According to r²SCAN+rVV10, the reaction SiH2Br2(g) → SiH2Br* + Br* (dissociative adsorption; the two halves go to the two atoms of one dimer) at whichever two nearby dimer atoms give the lowest path (bare Si and bare Si) on clean Si(001)-2x1 (A = 2.36 nm² per surface cell) has a bond distance of the new Si-Si bond in the product state of 2.34 Å and a bond distance of the new Br-Si bond in the product state of 2.25 Å.
According to r²SCAN+rVV10, the reaction SiH4(g) + H* → SiH3* + H2(g) (exchange with a surface group; the molecule's Si atom gives one of its own H atoms to the leaving group, and takes the surface's) at a surface Si atom on H-covered 4H-SiC(0001) (0.98 nm² cell) has a bond distance of the new Si-Si bond in the product state of 2.52 Å and a bond distance of the new Si-H bond in the product state of 1.52 Å.
According to r²SCAN+rVV10, the reaction SiH3CH3(g) → SiH2CH3* + H* (dissociative adsorption) at the two atoms of one dimer (bare Si and bare Si) on clean Si(001)-2×1 with a single Sn atom immediately beneath the site (A = 2.36 nm² per surface cell) has a bond distance of the new Si-Si bond in the product state of 2.34 Å and a bond distance of the new H-Si bond in the product state of 1.49 Å.
At the r²SCAN+rVV10 level, the reaction SiH2Cl2(g) → SiHCl2* + H* (dissociative adsorption) at the two atoms of one dimer (bare Si and bare Si) on clean Si(001)-2×1, with one Ga atom just under the site (2.36 nm² cell) shows a bond distance of the new Si-Si bond in the product state of 2.33 Å and a bond distance of the new H-Si bond in the product state of 1.49 Å.